r2SCAN+rVV10 predicts that SnCl2·2H2O (P21/c) has a heat capacity per unit mass at constant volume and 298 K of 0.602 J g⁻¹ K⁻¹.

r²SCAN predicts that EuFe2As2 (I4/mmm) has a Eu-projected mean phonon frequency of 73 cm^-1, a Fe-projected mean phonon frequency of 190 cm^-1 and an As-projected mean phonon frequency of 161 cm^-1.